Crystal & Space group & Functional & Remark & Result \\
\hline
9R-BaRuO3 & R-3m & r2SCAN & - & energy release (−ΔE) on reactive uptake of O2 2.09 eV per molecule; first-step O2 uptake by mass 3.4 % \\
Mo2TeS7 & P1 & r2SCAN+rVV10 & the crystal is unstable & energy release (−ΔE) on reactive uptake of O2 3.81 eV per molecule \\
LiCuZnIn2Te5 & P1 & r2SCAN+rVV10 & the crystal is unstable & energy release (−ΔE) on reactive uptake of O2 5.15 eV per molecule \\
ZB gallium arsenide & - & HSE06 & - & energy release (−ΔE) on reactive uptake of O2 5.32 eV per molecule; first-step O2 uptake by mass 16.6 % \\
TcAs4 & Cc & HSE06 & - & energy release (−ΔE) on reactive uptake of O2 3.93 eV per molecule; first-step O2 uptake by mass 6.0 % \\
zinc indium sulfide & I-4 & r2SCAN & - & energy release (−ΔE) on reactive uptake of O2 3.91 eV per molecule; first-step O2 uptake by mass 45.4 % \\
Li2MgAs2 & Cm & r2SCAN+rVV10 & the crystal is unstable & energy release (−ΔE) on reactive uptake of O2 9.90 eV per molecule \\